Calculations on a neutral arsenic monovacancy (VAs) (site 1 of 7) in AlGa₂In₄As₇ (space group Cm, no. 8) (supercell of 42 atoms) with PBEsol (remark: doubtful: the moment doesn't fit the electron count, so bands are partly filled on this k-mesh) yield a calculated electronic gap between occupied and empty levels of 0.000 eV.
With BEEF-vdW, we obtain for a germanium substitutional on tin (GeSn) in Bi₂SnPd₆ (space group Cm, no. 8) (substitution level 1/4) a D(E) averaged from about 0.4 eV below to about 0.4 eV above E_F of 0.388 states/eV per atom.
With vdW-DF, we obtain for NiTiSi₂ (space group P4/nmm, no. 129) a D(E) averaged from about 0.2 eV below to about 0.2 eV above E_F of 0.727 states/eV per atom.
Calculations on the (11-20) surface of CdAl4Sb4S (space group R3m) (4.3 Å film) with HSE06 yield a calculated bandgap energy of 2.3 eV.